{"formula": "Ag at the Σ5 (001) twist grain boundary in fcc Ir", "case": "substituting for Ir, 1.35 solute atoms per nm²", "xc": "PBEsol + Landauer transport", "remark": "the same calculation in r2SCAN missed its lab check on pure metals' clean boundaries; may not be converged", "specific resistance added to the clean boundary's [fΩ m²]": 0.071, "specific resistance [fΩ m²]": 0.672, "mean electron reflection probability [%]": 57.8, "Landauer conductance per area [×10¹⁵ S/m²]": 0.8610}
{"formula": "a-ZrO2/a-Al2O3 interface with a nearby oxygen vacancy", "case": "1.9 Å into the amorphous Al2O3 from interface 1, at a site bonded to 3 Al, Fermi level at the VBM of amorphous ZrO2, against O2 molecules", "xc": "HSE06", "remark": "one site in one model; includes a wider rearrangement of the stack; not checked against measurements", "formation energy (charge +1) [eV]": 3.23}
{"formula": "V2N", "sg": "P-31m", "case": "Sn_V defect", "xc": "r2SCAN", "Bader charge of Sn [e]": 0.23, "magnetic moment of Sn [μB]": 0, "relaxation volume [Å³]": 8.4, "shortest Sn-N distance [Å]": 2.20, "shortest Sn-V distance [Å]": 2.69}
{"formula": "4H-SiC", "case": "complex formed by a substitutional Be impurity at the Si site and a substitutional vanadium impurity at the Si site, 4H polytype, charge -1, on the Si site with 4 C at 1.88 to 1.89 Å and the Si site with 4 C at 1.89 to 1.90 Å", "xc": "r2SCAN", "Bader charge of Si (mean over 2 atoms 3.4 Å from the defect's centre) [e]": 2.73, "Bader charge of Si (one atom 3.7 Å from the defect's centre) [e]": 2.73, "Bader charge of Si (mean over 2 atoms 4.0 Å from the defect's centre) [e]": 2.73, "Bader charge of Si (mean over 2 atoms 4.3 Å from the defect's centre) [e]": 2.73}
{"formula": "clean W(100)", "case": "one impact of a neutral 15 eV He atom, incident along the normal, on a line that passes 1.86 Å from W at the top and 1.91 Å from W at the top, slab at 0 K, depths below the host's highest atom, negative above it", "xc": "r2SCAN molecular dynamics", "remark": "one trajectory, not a mean", "kinetic energy of the projectile (at 0.5 fs) [eV]": 14.94, "kinetic energy of the projectile (at 2.9 fs) [eV]": 14.78, "kinetic energy of the projectile (at 5.4 fs) [eV]": 14.40, "kinetic energy of the projectile (at 7.8 fs) [eV]": 13.62, "kinetic energy of the projectile (at 10.4 fs) [eV]": 12.08, "kinetic energy of the projectile (at 13.2 fs) [eV]": 9.63}
{"formula": "amorphous Si3N4 with 4.3 F and 4.3 NH per nm²", "case": "etch step (*N)2SiF2 + Cl(g) → (*N)SiClF2 + *N• (Cl• breaking the Si-N back bond, from the Si side; once the site has reacted with 1 HF), at a site where one Si atom starts bonded to F at 1.58, F at 1.58, N at 1.73, N at 1.74 Å, 1.16 nm² cell", "xc": "r2SCAN+rVV10", "remark": "this method missed its lab check on barriers; a barrierless path may exist; a higher saddle may lie on the way; a lower path may exist; any barrier to the etchant's arrival is left out; its edge-sharing tetrahedra may be unusually reactive; one patch of a glass that a learned potential made; one site of one small amorphous model; semilocal DFT tends to lower or remove radicals' barriers; the saddle covers only a later part of the step; the surface is metastable, as it has a lower form; without the halogen atom's spin-orbit coupling", "transition-state energy (relative to the separated reactants) [eV]": -0.11}
{"formula": "*Rh(CH2CHCH2)(CO)2 → *Rh(CH2CHCH)(CO)2 + *H over Rh(100)", "xc": "r2SCAN+rVV10//rev-vdW-DF2", "remark": "the same calculation in rev-vdW-DF2 missed its lab check; it probably has a faster way to split", "activation barrier from the adsorbed reactant [eV]": 0.34, "energy of the transition state relative to the gas-phase reactant [eV]": -4.02}
{"formula": "EtSH adsorbed on a free monolayer of MoSe2", "case": "coverage 0.66 per nm², intact", "xc": "r2SCAN+rVV10", "deformation energy of the surface [eV]": 0.00, "deformation energy of the adsorbate [eV]": 0.00, "interaction energy of the deformed adsorbate and surface [eV]": -0.34, "nonlocal dispersion term of the adsorption energy [eV]": -0.23}
{"formula": "bare NiSi (010) substrate (Pnma axes, b < a, c)", "case": "C atom (bonded to 3 H and C; one of 8 alike) of intact adsorbed Ti(OiPr)4, coverage 0.44 per nm²", "xc": "PBEsol ΔSCF on r2SCAN+rVV10 geometries", "remark": "its lab check passed, but had no case like this; the thin slab distorts; the surface is metastable, as it has a lower form; partly dissociated, with a bond stretched by over 18%", "core-level C 1s binding energy (from the Fermi level, calibrated to one measured line) [eV]": 285.24}
{"formula": "amorphous indium-gallium oxide (1:1 In:Ga)", "case": "O atom (bonded to 3 In and 1 Ga; 3.02 Å from the defect) at an O vacancy (charge +2; the missing O was bonded to 2 In and 1 Ga; nearest metals In at 1.9 Å, In at 2.3 Å, Ga at 2.6 Å, Ga at 3.1 Å and In at 3.2 Å)", "xc": "LAK on r2SCAN geometries", "remark": "such values missed their lab check; a learned potential made the glass", "quadrupole coupling C_Q of ¹⁷O [MHz]": 2.76}
{"formula": "clean anatase TiO2(101)", "case": "O atom (bonded to 2 H, and to Ti of the surface; donating 2 H bonds to O) of intact adsorbed H2O, coverage 0.86 per nm²", "xc": "HSE06 ΔSCF on r2SCAN+rVV10 geometries", "remark": "not checked against measurements", "core-level O 1s binding-energy shift (relative to O bonded to 2 H in gaseous H2O) [eV]": -0.45}
{"formula": "an O vacancy near the interface of monoclinic ZrO2(001) on amorphous SiO2", "case": "1.8 Å into the monoclinic ZrO2 from interface 2, at a site bonded to 3 Zr", "xc": "HSE06", "remark": "one site in one model; this method missed its lab check", "isotropic Zr-91 hyperfine coupling of the atom with the most spin (charge state +1) [MHz]": -78.2}
{"formula": "rutile SnO2", "case": "Pd_Sn defect, charge +1, spin 1/2, about C2v symmetry, nucleus: Sn with 6 O at 2.06 to 2.07 Å, 3.71 Å from the atom with the most spin, mean of 2 alike", "xc": "HSE06", "net spin on the atom (in its Voronoi cell) [electrons]": 0.000}
{"formula": "In_Si near the Si3N4/Si(001) interface", "case": "3.9 Å into the Si from interface 1", "xc": "HSE06", "remark": "one site in one model; this method missed its lab check", "transition level above valence band of Si (+1/-1) [eV]": 0.30}
{"formula": "BAs (F-43m) with C on 3.12% of the As sites (1.1×10²¹ cm⁻³)", "case": "periodic array of neutral dopants, at the undoped r2SCAN lattice, no spin-orbit coupling", "xc": "LAK on r2SCAN geometries", "remark": "not checked against measurements", "dopant scattering potential for holes (rms matrix element times cell volume, between states 0.66 Å⁻¹ apart and 0.48 eV from the band edge) [eV Å³]": 38}
{"formula": "a free-standing (010) film of 10 cation layers cut from θ (C2/m) Al2O3", "case": "indexed on a 11.8 × 2.9 × 5.6 Å cell, with 6 H2O taken up on each face per 64 Å² cell", "xc": "PBEsol on r2SCAN+rVV10 geometries", "remark": "not checked against measurements; sensitive to the arrangement of H", "magnitude of the difference between its faces' vacuum levels [eV]": 0.00}
{"formula": "diamond-cubic Ge", "sg": "Fd-3m", "case": "C on Ge's site next to a vacancy of Ge, in its lowest form at each charge", "xc": "HSE06", "remark": "the spin is unsure", "lowest principal value of the elastic dipole (positive if it expands the crystal) (charge -1, Fermi level at the valence band top) [eV]": -19.1, "middle principal value of the elastic dipole (positive if it expands the crystal) (charge -1, Fermi level at the valence band top) [eV]": -19.1, "highest principal value of the elastic dipole (positive if it expands the crystal) (charge -1, Fermi level at the valence band top) [eV]": -4.4}
{"formula": "diamond cubic Si", "sg": "Fd-3m", "case": "Zn on Si's site next to interstitial Co, net spin 1 μB at charge 0 and 2 μB at charge -1", "xc": "DD-r2SCAN", "remark": "the spin is unsure; the carrier changes its orbital on the way; from an extrapolated curve; such barriers missed their lab check, and real ones can be far lower", "classical capture barrier from the configuration-coordinate curves (electron capture at charge 0) [eV]": 1.05}
{"formula": "amorphous InGaZnO4 with 6.9 OH per nm²", "case": "band of the Hf-O stretch of O bonded to Hf and two Zn (mixed with the Zn-O stretch of O bonded to Hf and two Zn; skeletal bend at Zn bonded to four O; one mode per cell) at the reacting site after the step O-HfCl3* + H2O → O-HfCl2(OH)* + HCl (earlier: HfCl4 binds at O-H and loses Cl as HCl), 1.2 nm² cell", "xc": "r2SCAN+rVV10", "remark": "not checked against measurements; one small patch, and a learned potential made the glass; other bonds also changed, which the equation doesn't show; the product may have lower forms", "infrared intensity (per cell, field normal to the surface) [km/mol]": 48}
{"formula": "saddle point for acidic hydrolysis of the Ti-O bond in Ti(OH)3-OTi(OH)3, a cluster model of TiO2, by H3O⁺ in water", "case": "3 further explicit waters, etchant at 1 mol/L, hydrolysis; at this point: Ti-O breaks", "xc": "ωB97M-V/SMD//B3LYP-D4", "intrinsic atomic orbital charge on the central Ti [e]": 1.40, "intrinsic atomic orbital charge on the leaving O [e]": -0.65}
{"formula": "tetragonal MgF2", "case": "Pb_Mg defect, with the pure elements as reservoirs", "xc": "rev-vdW-DF2 with HSE06 band edges", "remark": "not checked against measurements", "formation energy with Fermi level in mid gap [eV]": 5.71, "most stable charge with Fermi level in mid gap [e]": 0.00}
{"formula": "regular Si–O bond near the SiO2/4H-SiC interface on the polar faces, model 3", "case": "0.2 Å into the amorphous SiO2 from interface 1, the Si face, (0001), of 4H-SiC against SiO2, total charge 0, reaction: Si-O + H2 → Si-H + H-O", "xc": "HISS + transition-state theory with a kT/h prefactor", "remark": "one path at one site in one model; not checked against measurements", "log10 of the zero-point-corrected forward rate per second (at 125 °C)": -15.3, "log10 of the zero-point-corrected forward rate per second (at 400 °C)": -3.5, "log10 of the zero-point-corrected reverse rate per second (at 125 °C)": -11.5, "log10 of the zero-point-corrected reverse rate per second (at 400 °C)": -1.3}
{"formula": "W2N", "sg": "I41/amd", "case": "substrate-free layer, 0.75 nm thick, parallel to the (101) plane, 12 atomic layers, both faces W-terminated and cut 0.94 Å above the next N/W layer", "xc": "PBEsol + non-self-consistent spin-orbit coupling on rescaled r2SCAN geometries", "remark": "functionals differ widely on its moments", "density of states at the Fermi level [states/(eV atom)]": 0.567}
{"formula": "gaseous CF2Br2", "case": "name: dibromodifluoromethane", "xc": "G0W0@ωB97X-D3(BJ)//ωB97X-D3(BJ)", "binding energy of occupied level 7 (counted from the highest, with levels of like energy grouped) [eV]": 16.1, "binding energy of occupied level 8 (counted from the highest, with levels of like energy grouped) [eV]": 16.8, "binding energy of occupied level 9 (counted from the highest, with levels of like energy grouped) [eV]": 19.0}